DFT results

With PBEsol, we obtain for MgCdAs4 in F222 (1 + 1 superlattice) a cell volume per atom of 24 A^3/atom. With HSE06, we obtain for cubic Sr2RuAlO6 in Fm-3m (ε_biax = +1.5% in the (001) plane) (remark: not the ground state) a cell volume per atom of 12 A^3/atom.